Simulation summary

Crystal	Symmetry	Case	Functional	GH [GPa]	Young's modulus (Voigt–Reuss–Hill average) [GPa]	C11 [GPa]	C12 [GPa]	C13 [GPa]	C33 [GPa]
Al2 Ba2 O5	P4/mmm, tetragonal	under 20 GPa	PET-MAD-S 1.6 (machine-learned potential)	104.4	269.7	313.6	224.3	137.7	324.9